First-principles data

formula	symmetry	system	theory	remark	result
hafnium oxide	Pca2_1	Hf-site Al (Al_Hf), charge +1, spin 1, about C1 symmetry, nucleus: O with 3 Hf at 2.02 to 2.20 Å, 2.65 Å from the atom with the most spin	PBEsol on HSE06 geometries	a lower, rearranged state exists; the electron may be partly the host's own	isotropic hyperfine interaction with the oxygen-17 nucleus -3.02 MHz; oxygen-17 anisotropic hyperfine constant b, defined by A∥ = a + 2b -6.35 MHz; oxygen-17 quadrupole coupling constant (QCC) 1.63 MHz; integrated spin magnetization in the atom's Voronoi volume 0.086 electrons
α-quartz silica	P3_221	Si-site Ge paired with Si-site Ge (Ge_Si–Ge_Si), charge -1, spin 1/2, about C1 symmetry, nucleus: O with 1 Si at 1.60 Å and 1 Ge at 1.75 Å, 3.31 Å from the atom with the most spin	HSE06	this charge is never the stable one	isotropic hyperfine interaction with the oxygen-17 nucleus -41.5 MHz; oxygen-17 anisotropic hyperfine constant b, defined by A∥ = a + 2b -2.03 MHz; oxygen-17 quadrupole coupling constant (QCC) -6.64 MHz; η_EFG 0.26; integrated spin magnetization in the atom's Voronoi volume 0.034 electrons; l = 0 projected spin population in the atom's PAW sphere 0.004 electrons